{"compound": "tetragonal Au4Nb(101) surface", "space_group": "I4/mmm", "system": "slab thickness = 11.4 Å", "method": "DFT-PBEsol", "work function Φ [eV]": 4.9}
{"compound": "Zr2TaS6", "system": "neutral Zr vacancy in a sheet, 27-atom cell", "method": "DFT-HSE06", "remark": "doubtful", "work function Φ [eV]": 7.0}
{"compound": "rhombohedral CuGeAsS(11-20) surface", "space_group": "R3m", "system": "slab thickness = 5.7 Å", "method": "DFT-PBEsol", "work function Φ [eV]": 5.2}
{"compound": "tetragonal Ag4Lu(101) surface", "space_group": "I4/m", "system": "slab thickness = 10.5 Å", "method": "DFT-PBEsol", "work function Φ [eV]": 4.3}
{"compound": "tetragonal Ga4Mn2Y(101) surface", "space_group": "I4/mmm", "system": "slab thickness = 8.0 Å", "method": "DFT-PBEsol", "work function Φ [eV]": 4.7}
{"compound": "monoclinic RhAsP(001) surface", "space_group": "P2_1/c", "system": "slab thickness = 8.2 Å", "method": "optB86b-vdW", "work function Φ [eV]": 5.1}
{"compound": "tetragonal Al3Ni2Rh(110) surface", "space_group": "P4/mmm", "system": "slab thickness = 12.3 Å", "method": "DFT-r2SCAN", "work function Φ [eV]": 4.9}
{"compound": "AlB2-type zirconium diboride(10-11) surface", "system": "slab thickness = 12.9 Å", "method": "WC", "work function Φ [eV]": 4.1, "measured": "ZrB2 (P6/mmm): work function = 3.69 eV (extrapolated to 0 K from linear high-temperature dependence)"}
{"compound": "trigonal Bi2Ti6N(0001) surface", "space_group": "P-3m1", "system": "slab thickness = 19.2 Å", "method": "vdW-DF2", "work function Φ [eV]": 4.2}
{"compound": "tetragonal CuTiHf(101) surface", "space_group": "P4/mmm", "system": "slab thickness = 11.7 Å", "method": "DFT-r2SCAN", "work function Φ [eV]": 3.3}
{"compound": "Al2IrTi", "system": "(100)-oriented slab, thickness ≈ 8 Å, Pt substituted for the outermost Al", "method": "DFT-PBEsol", "work function Φ [eV]": 4.8}
{"compound": "trigonal Ag3Co4Ir(11-20) surface", "space_group": "P3m1", "system": "slab thickness = 5.3 Å", "method": "DFT-PBEsol", "work function Φ [eV]": 4.6}